Calculated properties

Compound  Case  Method  Remark  Final-state contribution to the Al 2p3/2 core-level shift relative to the substrate peak [eV]
(0001)-oriented AlN with three-quarters of a monolayer of fluorine atoms, referenced to the topmost aluminum layer  surface Al atom (bonded to 3 N, and to Cl of the adsorbate; 1.7 Å below the adsorbate-free surface's top heavy atom) beside intact adsorbed HCl, surface concentration Γ = 1.00 nm⁻²  r2SCAN ΔSCF on r2SCAN+rVV10 geometries  its lab check passed, but had no case like this; the slab has an unscreened polarization field; at best metastable, as a reacted form is lower; a bond of the surface opens  0.15